Calculated properties

| formula | case | functional | remark | energy of the heaped or upright form less the flat-lying form [eV] |
|---|---|---|---|---|
| Al_5/TiN(111)-Ti (clean surface, Ti-terminated) | unreacted adsorbed state | r2SCAN+rVV10 | this method missed its lab check; a larger cell may hold a lower, longer shape; the slab's magnetism may be an artefact | 1.39 |
| Sb 5-atom cluster on α-cristobalite SiO2(101) with 4.9 F per square nanometre | unreacted adsorbed state | rev-vdW-DF2 | the same calculation in r2SCAN+rVV10 missed its lab check; the flat form isn't level | -0.96 |